Calculated properties

antipolar orthorhombic (Pbca) Hf0.5Zr0.5O2 with In on 18.8% of the cation sites and compensating vacancies on 4.69% of the O sites, stress-free, one quasi-random Hf13Zr13In6O61 cell by r²SCAN+rVV10 -> effective CN of O 3.4, mean O bond length 2.140 angstrom
monoclinic (P21/c) ZrO2 with Y on 12.5% of the cation sites and W on 6.25% of the cation sites, stress-free, one quasi-random Zr26Y4W2O64 cell by r²SCAN+rVV10 -> effective CN of O 3.3, mean O bond length 2.134 angstrom
Sc/Mo co-doped tetragonal ZrO2 (P42/nmc) with 6.25% Sc and 3.12% Mo on the cation sites, stress-free, Zr29Sc2MoO64 SQS supercell, one configuration by r²SCAN+rVV10 -> effective CN of O 3.2, mean O bond length 2.132 angstrom
non-polar orthorhombic HfO2 (space group Pbcn) co-doped with 6.25 cat.% Sc and 6.25 cat.% Nb, stress-free, Hf28Sc2Nb2O64 SQS supercell, one configuration by r²SCAN+rVV10 -> effective CN of O 2.9, mean O bond length 2.073 angstrom